Computed values

[a fit to the RPA's screening (on r2SCAN's bands)] neodymium hafnate pyrochlore: range-separation parameter μ = 1.40 Å⁻¹
[a fit to the RPA's screening (on r2SCAN's bands)] orthorhombic perovskite bismuth indate (Pna21): range-separation parameter μ = 1.36 Å⁻¹
[a fit to the RPA's screening (on r2SCAN's bands)] MgCdZn2S4 (I-42m): range-separation parameter μ = 1.25 Å⁻¹
[a fit to the RPA's screening (on r2SCAN's bands)] K2GeTe3O12 (R-3m): range-separation parameter μ = 1.37 Å⁻¹
[a fit to the RPA's screening (on r2SCAN's bands)] NaZn2GaTe4 (I-42m): range-separation parameter μ = 1.11 Å⁻¹
[a fit to the RPA's screening (on r2SCAN's bands)] calcium pyrovanadate (Ca2V2O7) (P-1): range-separation parameter μ = 1.38 Å⁻¹
[a fit to the RPA's screening (on r2SCAN's bands)] Cs2MgSnTe4 (I-42m): range-separation parameter μ = 1.12 Å⁻¹
[a fit to the RPA's screening (on r2SCAN's bands)] Mg2Cd3Se5 (I-4m2): range-separation parameter μ = 1.15 Å⁻¹
[a fit to the RPA's screening (on r2SCAN's bands)] ZrGe2O6 (Pbcn): range-separation parameter μ = 1.49 Å⁻¹
[a fit to the RPA's screening (on r2SCAN's bands)] InF3 (Cmcm): range-separation parameter μ = 1.32 Å⁻¹
[a fit to the RPA's screening (on r2SCAN's bands)] ε-InSe (P-6m2): range-separation parameter μ = 1.16 Å⁻¹
[a fit to the RPA's screening (on r2SCAN's bands)] CdSb2S4 (C2/m): range-separation parameter μ = 1.19 Å⁻¹
[a fit to the RPA's screening (on r2SCAN's bands)] Ag2CdGeTeS3 (Cm): range-separation parameter μ = 1.23 Å⁻¹
[a fit to the RPA's screening (on r2SCAN's bands)] Ag3CuS2 (I41/a): range-separation parameter μ = 1.32 Å⁻¹
[a fit to the RPA's screening (on r2SCAN's bands)] Ba3In2O6 (I4/mmm): range-separation parameter μ = 1.34 Å⁻¹
[a fit to the RPA's screening (on r2SCAN's bands)] Na2CdS2 (Ibam): range-separation parameter μ = 1.17 Å⁻¹